Calculations on the gas-phase dissociative ionization e⁻ + ZrH4 → ZrH3 + H⁺ + 2 e⁻ with CCSD(T)//ωB97X-D3(BJ) (remark: not checked against measurements) yield a thermochemical reaction threshold ΔE(0 K) of 16.68 eV.